[DFT-r2SCAN] Np2MnIr3 (R-3m, No. 166), 193Ir nuclear gamma resonance (NGR) spectrum: δ(Ir) relative to metallic Ir = 1.25 mm/s
[DFT-r2SCAN] La6IrPt2N (P2_1/c, No. 14), 193Ir nuclear gamma resonance (NGR) spectrum: δ(Ir) relative to metallic Ir = 3.96 mm/s
[DFT-r2SCAN] Ba3MgIr2O9 (P-3m1, No. 164), 193Ir nuclear gamma resonance (NGR) spectrum: δ(Ir) relative to metallic Ir = -0.35 mm/s
[DFT-r2SCAN] La8IrGa2 (C2/m, No. 12), 193Ir nuclear gamma resonance (NGR) spectrum: δ(Ir) relative to metallic Ir = 2.61 mm/s
[DFT-r2SCAN] Yb2IrGe2 (C2/m, No. 12), 193Ir nuclear gamma resonance (NGR) spectrum: δ(Ir) relative to metallic Ir = 0.54 mm/s
[DFT-r2SCAN] AuIrSe4 (P2/m, No. 10), 193Ir nuclear gamma resonance (NGR) spectrum: δ(Ir) relative to metallic Ir = -0.73 mm/s
[DFT-r2SCAN] FeRhIrAl (F-43m, No. 216), 193Ir nuclear gamma resonance (NGR) spectrum: δ(Ir) relative to metallic Ir = -0.07 mm/s, quadrupolar splitting for Ir = 0.00 mm/s
[DFT-r2SCAN] Y2IrPd3Ga4 (P-4m2, No. 115), 193Ir nuclear gamma resonance (NGR) spectrum: δ(Ir) relative to metallic Ir = -0.09 mm/s